DFT results

CdCu2O3 (I-4m2)
functional: PBE
formation energy: -0.59 eV/atom

ordered Ba0.5Sr0.5TiO3 (#225), -1.5% uniaxial strain along [111]
functional: PET-OMat-S (machine-learned potential)
volume: 12.6 Å³/atom

Li2Sr2PAs (Pmm2)
functional: PET-MAD-S 1.6 (machine-learned potential)
formation energy: -1.09 eV/atom

YGa2N3 (#164)
functional: PBE
elastic constant C13: 81.10 GPa
elastic constant C33: 366.4 GPa
elastic constant C44: 73.96 GPa
Poisson's ratio (Hill average): 0.317
longitudinal speed of sound in a polycrystal: 6.461 km/s
transverse speed of sound in a polycrystal: 3.346 km/s